| Crystal | Case | Theory | Remark | Shortest Hf-Pt bond length between adsorbate and surface [Å] | Shortest Cl-Pt bond length between adsorbate and surface [Å] | Shortest Hf-O bond length between adsorbate and surface [Å] | Largest change in Hf–Cl bond distance upon adsorption [Å] |
|---|---|---|---|---|---|---|---|
| HfCl4 on p(2×2)-O/Pt(111), 0.25 ML O in fcc hollows | associative (non-dissociative) adsorption at 0.94 nm⁻² | r2SCAN+rVV10 | a bond of the surface opens | 3.16 | 2.42 | 1.87 | 0.237 |